Computed values

Co3 Ni2 Ru5 (space group Amm2), Amm2 ordered phase, 40% dissimilar pairs
functional: OFR2
magnetic moment: 0.5 μ_B/atom

C10H10Br2N2Pd (space group C2/m), biaxially strained by -1% in the (100) plane
functional: r2SCAN+rVV10
unit cell dimension a: 7.472 Å
cell parameter along the b axis: 14.47 Å
lattice parameter c: 5.393 Å
mass density: 2.425 g/cm³
mean distance to the closest neighbouring atom: 1.252 Å
smallest first-neighbour distance of hydrogen: 1.082 Å

Ag1 C2 N2 Na1 (space group R-3m)
functional: HSE06 hybrid DFT
calculated lowest direct band-gap energy E_dir: 3.797 eV
median of the energy distribution of optical transitions: 8.845 eV

Au2 Hg1 S1 Se3 Si1 (space group Cm)
functional: r2SCAN meta-GGA
remark: doubtful: it relaxed to a cell whose proportions differ from the given one's by over 8%
lowest q = 0 optical phonon frequency ν_opt (minus sign if imaginary): 18.25 cm-1

Mo1 Nb1 S6 Ti1 (space group P3m1)
functional: DFT-LDA
remark: doubtful: it includes the strain energy of another functional's geometry
formation enthalpy: -1.3 eV/atom

Bi1 Ga1 In3 P3 (space group Cm)
functional: PET-OMAD-S (machine-learned potential)
remark: without LO-TO splitting
highest Γ-point phonon frequency: 336 cm-1

Co2 Pd1 Pt1 (space group P4/mmm), uniaxial [001] strain of +0.5%
functional: DFT (PBEsol)
mean atomic volume: 13 Å³ per atom

Co1 Ir1 Si1 (space group P4/nmm)
functional: RPA@r2SCAN
formation enthalpy: -0.3 eV/atom

BeHg4Se5 (space group I-4), -0.8% biaxial strain in the (100) plane
functional: r2SCAN meta-GGA
mean atomic volume: 26 Å³ per atom

Al3 Cu1 Rh2 (space group P4/mmm)
functional: optB88-vdW
density of states within about 0.2 eV of the Fermi energy: 0.251 states/eV per atom

Mn2Pb3Se3Te2 (space group R-3m)
functional: DFT (PBEsol)
calculated energy gap: 0.0 eV

Ba1 Cu2 O2 (space group I41/amd), biaxially strained by +2% in the (001) plane
functional: optB86b-vdW
calculated energy gap: 1.3 eV

Au1 Ni3 (space group I4/mmm), lattice parameters set to Ni3Cu values
functional: r2SCAN meta-GGA
density of states within about 0.2 eV of the Fermi energy: 1.256 states/eV per atom
spin polarization around the Fermi energy: -76.53 %
largest local magnetic moment (spin contribution): 0.611 Bohr magnetons

CsKZnPb (space group Ama2)
functional: DFT (PBEsol)
formation enthalpy: -0.1 eV/atom

C2 Ge1 Sn1 (space group P3m1)
functional: PET-OMat-S (machine-learned potential)
mean atomic volume: 15 Å³ per atom

MnNi2 (space group C2/m), +2.25% uniaxial strain along [010], other dimensions held
functional: MEAM (force field)
strain energy: 4.791 meV per atom
uniaxial normal stress (compression negative): 5.743 GPa

C13H16Ru (space group P-1), external pressure of 8 GPa
functional: HSE06+D3(BJ)
calculated lowest direct band-gap energy E_dir: 4.349 eV

Al4 In2 P5 Sb1 (space group P3m1), biaxially strained by +1.5% in the (10-10) plane
functional: DFT-LDA
remark: doubtful: the gap is so narrow that the bands may be crossed or inverted
calculated lowest direct band-gap energy E_dir: 0.199 eV

Pu1 Si2 (space group P6/mmm)
functional: MACE-MPA-0 (machine-learned potential)
remark: not the ground state
formation enthalpy: -0.6 eV/atom

Ac1 La1 Se1 Te3 Tl2 (space group Cm), Cm ordered phase, 50% dissimilar pairs
functional: DFT (PBEsol)
formation enthalpy: -1.1 eV/atom

Al4 As8 Ga3 In1 (space group C2)
functional: revTPSS
remark: doubtful: it includes the strain energy of another functional's geometry
formation enthalpy: -0.4 eV/atom

Ca3 Mn1 Ni1 O6 (space group R-3c), biaxially strained by -1.2% in the (11-20) plane
functional: LAK
remark: not the ground state
magnetic moment: 0.5 μ_B/atom

Ir3 Si2 Y1 (space group P6/mmm)
functional: HSE06 hybrid DFT
lowest q = 0 optical phonon frequency ν_opt (minus sign if imaginary): 57.97 cm-1

Al6 Ta1 V1 (space group Cmmm)
functional: r2SCAN meta-GGA
first-shell V bond distance (max.): 2.825 Å

I6 Mg1 Pb2 (space group C2/m)
functional: rev-vdW-DF2
CBM effective mass: 0.44 m_0

Cu8 V1 (space group I4/mmm), uniaxial [001] strain of +1.5%
functional: SevenNet-0 (machine-learned potential)
remark: not the ground state
mean atomic volume: 12 Å³ per atom

Mo1 Nb6 Pd1 (space group Cmmm)
functional: DFT (PBEsol)
density of states within about 0.4 eV of the Fermi energy: 0.825 states/eV per atom
relative energy E_rel (reference: I4/mmm ordering): -29.30 meV per atom

Hf1 O1 Zr2 (space group C2), external pressure of 6 GPa
functional: r2SCAN meta-GGA
first-shell Zr bond distance (max.): 2.263 Å
ΔV/V0: -3.700 %

Bi1 Br6 Cs1 Sn1 (space group P312)
functional: TM
mean atomic volume: 43 Å³ per atom

C14H14N4O4 (space group P-1)
functional: rVV10
calculated energy gap: 1.6 eV

Al6As5Sb (space group P3m1)
functional: GFN1-xTB (tight binding)
lowest q = 0 optical phonon frequency ν_opt (minus sign if imaginary): -29.14 cm-1

Co2 V1 (space group Immm)
functional: DFT (PBEsol)
compression modulus: 241 GPa